Simulation summary

HISS run on W3NbS3Se5 [Pm], neutral vacant Se site (VSe) (site 1 of 5), 24-site supercell (remark: doubtful: the average over energy may be far from the value at the Fermi level itself, and can even change the other way) finished: density of states within about 0.4 eV of the Fermi level = 0.068 states/eV per atom
PBEsol+D3(BJ) run on Zn3Sr3Si2Ge [R32] finished: density of states within about 0.4 eV of the Fermi level = 0.373 states/eV per atom
rVV10 run on Zr4SnSe5Te5 [P3m1], neutral Sn-on-Te antisite (site 4 of 5), 45-atom cell finished: density of states within about 0.4 eV of the Fermi level = 0.436 states/eV per atom
GGA-PBEsol run on ScPd14Zn [P4/mmm], neutral Pd vacancy (site 5 of 5), 32-atom cell finished: density of states within about 0.4 eV of the Fermi level = 1.088 states/eV per atom
GGA-PBEsol run on HfTi3Al2 [P-3m1], Pb substituting for Al, 1 in 12 finished: density of states within about 0.4 eV of the Fermi level = 0.988 states/eV per atom
HSE run on Cu2NiCo [P2/m], Zn on the Cu site (ZnCu) (next to 2 Co, 6 Cu and 4 Ni), 25% Zn substitution finished: density of states within about 0.4 eV of the Fermi level = 0.212 states/eV per atom, spin polarisation near the Fermi level = 6.30 %, net spin moment of the cell = 5.328 μB, largest spin moment on one atom = 2.119 μB
vdW-DF2 run on gamma′-Co3Ta, Sb on the Co site (SbCo), 1 in every 24 substituted finished: density of states within about 0.4 eV of the Fermi level = 0.998 states/eV per atom
r²SCAN run on FeCr3Nb2 [R-3m] finished: density of states within about 0.4 eV of the Fermi level = 0.799 states/eV per atom, spin polarisation near the Fermi level = 22.12 %, largest spin moment on one atom = 2.502 μB